Computed values

Pr14C14Cl9 in Pc; r²SCAN; DOS at the Fermi level: 0.28 per eV per atom
N₂NpRb in C2/m, #12; r²SCAN; effective DOS N_v (T = 300 K): 1.8e+20 cm^-3; separation of the two highest valence bands in the VBM spin channel: 0.35 eV; energy separation between the spin-up and spin-down valence-band maxima: 0.53 eV